Computed values

At the r2SCAN+rVV10 level, CuUI$_{6}$ [C2] shows a theoretical least direct gap of 0.70 eV and a theoretical band gap with spin-orbit coupling of 0.66 eV. According to DFT-r2SCAN, Ca$_{3}$MnN$_{3}$ [P6$_{3}$/m] has a largest spin moment within a sphere of 1.56 μB. At the DFT-r2SCAN level, HfZnGa$_{6}$ [P4/mmm] shows an electrons per atom (filled shells, Ga 4p) of 2.1 and a band centre from the Fermi level (filled shells, Ga 4p) of -4.16 eV. At the r2SCAN+rVV10 level, Sc4SBr6 [Pbam] shows a mean Bader charge (Sc) of 1.62 e, a mean Bader charge (S) of -1.99 e and a mean Bader charge (Br) of -0.75 e. According to DFT-HSE06, Bi$_{5}$FeTi$_{3}$O$_{15}$ [Cm] has a theoretical least direct gap of 3.70 eV and a theoretical band gap with spin-orbit coupling of 3.31 eV. Experimentally, Bi5FeTi3O15 (Aurivillius, Cmc21) has an optical gap of 3.3 eV (298 K, direct allowed transition, approximate, polycrystalline film, optical) and an optical gap of 3.3 eV (direct allowed transition, polycrystalline film, approximate). According to DFT-r2SCAN, Sr3Zn2Sn4 [C2/m] has a field gradient Vzz (Zn) of 6.93 ×10²¹ V/m², a field gradient's asymmetry (Zn) of 0.22, a quadrupole coupling size (Zn) of 20.4 MHz and a highest NQR line (Zn) of 6.07 MHz. According to DFT-r2SCAN, ordered Mg$_{0.6}$Zn$_{0.4}$ [Immm] has an elastic constant (C11) of 110 GPa, an elastic constant (C12) of 37.8 GPa, an elastic constant (C13) of 20.9 GPa, an elastic constant (C22) of 85.9 GPa, an elastic constant (C23) of 37.0 GPa and an elastic constant (C33) of 85.7 GPa. At the DFT-r2SCAN level, NaNbB$_{4}$ [P6/mmm] shows an absorption of a small sphere in water (400 to 700 nm) of 13 μm²/μm³ and an absorption of a small sphere in water (700 to 1350 nm) of 3.8 μm²/μm³.